Computed values

| compound | system | theory | remark | result |
|---|---|---|---|---|
| α-cristobalite SiO2(101) with 4.9 Si-CH3 per nm² | etch step (*O)3Si(CH3) + HF(g) + NH3(g) → (*O)3SiF + CH4(g) + NH3(g) (HF replacing CH3, with NH3 as the proton's relay), 1.63 nm² cell | r2SCAN+rVV10 | not checked against measurements | pre-reaction coadsorption energy of the two molecules (negative values indicate binding) -1.02 eV; reaction energy from separated reactants to separated products -1.66 eV; reaction energy before product desorption (relative to isolated reactants) -2.08 eV; E_des (both gaseous products together) 0.42 eV |
| β-Si3N4(0001) with 6.0 OH and 6.0 NH per nm² | etch step (*N)SiF3 + HF(g) + HF(g) → *NH + HF(g) + SiF4(g) (HF breaking the last Si-N back bond, with a second HF as the proton's relay; once the site has reacted with 2 HF), 1.50 nm² cell | HSE06-D3(BJ)//r2SCAN+rVV10 with a ωB97M-V cluster correction | not checked against measurements; the adsorbed state has already changed a bond; the surface is metastable, as it has a lower form | pre-reaction coadsorption energy of the two molecules (negative values indicate binding) -1.05 eV |